- ScCoC [P42/mmc]: r²SCAN bulk modulus 152 GPa
- Fe3SnGe2 [P6/mmm]: GGA-PBEsol bulk modulus 160 GPa
- Sn4O5F6 [C2/m]: r2SCAN+rVV10 bulk modulus 64 GPa
- triclinic Mn35Sb2O40 [P-1]: r2SCAN+U bulk modulus 137 GPa
- TaNb [P42/mmc]: r²SCAN bulk modulus 186 GPa
- monoclinic Sr2LaV2O7 [C2/m]: r²SCAN bulk modulus 162 GPa
- orthorhombic KTiRu2O6 [Cmcm]: r²SCAN bulk modulus 63 GPa
- tetragonal TlIn3P4 [I-42m]: r2SCAN+rVV10 bulk modulus 67 GPa
- SrZnO2 [Pnma]: r2SCAN+rVV10 bulk modulus 106 GPa
- TlGa11As12 [P3m1]: r²SCAN bulk modulus 70 GPa
- Sc20O19 [I4/m]: r2SCAN+rVV10 bulk modulus 185 GPa
- monoclinic Sr2FeScO5 [P2_1/c]: r2SCAN+U bulk modulus 81 GPa
- Pt4Zn11Al [P4/mmm]: r²SCAN bulk modulus 153 GPa
- orthorhombic Ta4W2AuTe [Cmcm]: r²SCAN bulk modulus 165 GPa
- monoclinic BiO2 [C2/c]: r²SCAN bulk modulus 79 GPa
- cubic Ni3ZnB [Pm-3m]: r²SCAN bulk modulus 186 GPa
- monoclinic NbSe2Br2 [C2/m]: r2SCAN+D4 bulk modulus 24 GPa
- tetragonal ZnSiTeO6 [P4_2nm]: r²SCAN bulk modulus 225 GPa
- tetragonal Cd2ZnBeTe4 [I-4]: r²SCAN bulk modulus 47 GPa
- monoclinic CaBi4O9 [P2/c]: r2SCAN+rVV10 bulk modulus 84 GPa
- cubic RhPdIn2 [Fm-3m]: r²SCAN bulk modulus 152 GPa
- Er4Rh3Pt9 [Pm-3m]: r²SCAN bulk modulus 190 GPa
- TlCoO2(OH)2 [Cm]: r2SCAN+rVV10 bulk modulus 110 GPa
- orthorhombic YNiAl4 [Cmcm]: r²SCAN bulk modulus 100 GPa